DFT results

hexagonal Sc4InN2S (space group P-6m2) by PBEsol -> electronic density of states near the Fermi level (within about 0.2 eV) 0.440 states/eV per atom, Voigt–Reuss–Hill shear modulus 85.15 GPa, Hill-averaged Young's modulus 208.0 GPa, elastic stiffness constant C11 241.4 GPa, elastic stiffness constant C12 72.10 GPa, elastic stiffness constant C13 63.11 GPa
orthorhombic ordered BeTe0.75Se0.25 (space group Amm2) by r2SCAN+D3(BJ) -> volume 21.8 Å^3/atom
orthorhombic Rb2Cu2HfS4 (space group C222), +3% strain along [001], no Poisson relaxation by HSE06 -> calculated Eg (direct) 3.438 eV, total energy per atom referenced to zero strain 4.455 meV per atom, uniaxial stress σ (positive in tension) 1.850 GPa
rhombohedral Pb4SSe2Te (space group R3m) by PBE0 -> volume 29.9 Å^3/atom
tetragonal Sr2Ca4GeO8 (space group I4/mmm) by PBEsol -> static dielectric constant 17.0
Na2ZnSnSe2S2 (space group C2) by PET-OMat-S (machine-learned potential) -> heat of formation -0.76 eV atom⁻¹
tetragonal Pb3Sn2SeTe4 (space group I4mm), +2.4% strain along [100], no Poisson relaxation by PET-OMAD-S (machine-learned potential) -> lowest zone-center optical phonon frequency (negative if imaginary) -42.13 1/cm
tetragonal Ca2PdIn (space group P4/mmm) by rev-vdW-DF2 (remark: doubtful: it includes the strain energy of another functional's geometry) -> heat of formation -0.59 eV atom⁻¹
cubic AgSnSb (space group F-43m), +2.25% strain along [001], no Poisson relaxation by PET-OMat-S+D3(BJ) (machine-learned potential) -> lowest zone-center optical phonon frequency (negative if imaginary) 54.61 1/cm
orthorhombic Ca3MgO4 (space group Cmmm), under uniaxial strain of +1.6% in the [001] direction by BEEF-vdW -> volume 13.3 Å^3/atom
cubic NaCdP (space group F-43m) by PBEsol -> heat of formation -0.29 eV atom⁻¹
orthorhombic Mg3STe2 (space group Imm2) by LDA -> calculated Eg (direct) 1.811 eV
hexagonal MoO3 (space group P6_3), (10-10) plane strained biaxially by +2.4% by PBEsol -> total energy per atom referenced to zero strain 7.594 meV per atom, average in-plane normal stress (+ tensile, − compressive) 4.026 GPa
tetragonal SrAl2Te4 (space group I422) by HSE06 -> calculated Eg (direct) 2.332 eV
NaLuS2 (space group R-3m), -1.5% biaxial strain in the (0001) plane by rev-vdW-DF2 -> calculated band gap Eg 2.10 eV
tetragonal Fr2AsCl5 (space group I4mm), (001) plane strained biaxially by -0.75% by r2SCAN+SOC -> calculated band gap Eg 3.43 eV
orthorhombic In2GaAl3Sb6 (space group C222) by r2SCAN -> volume 31.1 Å^3/atom
hexagonal LaIrZn (space group P-6m2), +2.4% strain along [1-100], no Poisson relaxation by HSEsol -> electronic density of states near the Fermi level (within about 0.2 eV) 0.405 states/eV per atom, average Fermi velocity 5.060 10⁵ m/s, total energy per atom referenced to zero strain 5.198 meV per atom, uniaxial stress σ (positive in tension) 3.050 GPa
tetragonal Cs2PbCl2Br2 (space group I4/mmm) by r2SCAN -> lowest zone-center optical phonon frequency (negative if imaginary) 28.89 1/cm, ⟨ε∞⟩ 3.106, directionally averaged long-wavelength refractive index 1.762
ScZrAl4 (space group F-43m) by LDA (remark: doubtful: it includes the strain energy of another functional's geometry) -> heat of formation -0.55 eV atom⁻¹
LaCr2Ge2C (space group P4/mmm) by r2SCAN -> magnetic moment 0.61 μB/atom
Li3EuBi2S6 (space group C2/m) by MACE-MPA-0 (machine-learned potential) -> heat of formation -1.03 eV atom⁻¹
LiYS2 (space group I41/amd) by r2SCAN -> volume 20.5 Å^3/atom
trigonal Lu2HfN3 (space group P-3m1) by r2SCAN -> electronic density of states near the Fermi level (within about 0.2 eV) 0.160 states/eV per atom
AlB2-type ZrB2 (space group P6/mmm), -2.4% uniaxial strain along [1-100] by r2SCAN -> electronic density of states near the Fermi level (within about 0.2 eV) 0.091 states/eV per atom, total energy per atom referenced to zero strain 10.59 meV per atom, uniaxial stress σ (positive in tension) -14.02 GPa
monoclinic ordered Zr0.5Ti0.5Br4 (space group P2) by optB88-vdW (remark: doubtful) -> CBM effective mass 3.95 m₀
tetragonal SrPdZnAl2 (space group I4mm) by HSE06 -> heat of formation -0.55 eV atom⁻¹
rhombohedral In2Ga2PAs3 (space group R3m), (10-10) plane strained biaxially by +3% by r2SCAN -> total energy per atom referenced to zero strain 17.71 meV per atom, average in-plane normal stress (+ tensile, − compressive) 3.642 GPa
In3GaAlN5 (space group R3m) by PET-OMat-S (machine-learned potential) (remark: without LO-TO splitting) -> top zone-centre optical mode 736 1/cm
Mo2GeSi3 (space group Cm) by r2SCAN+SOC -> heat of formation -0.36 eV atom⁻¹
rhombohedral Sr2RuGa (space group R3m), (0001) plane strained biaxially by +0.75% by PBEsol (remark: without LO-TO splitting) -> top zone-centre optical mode 239 1/cm
hexagonal ordered Mg0.5Zn0.5O (space group P-6m2) by PBEsol (remark: without LO-TO splitting) -> top zone-centre optical mode 507 1/cm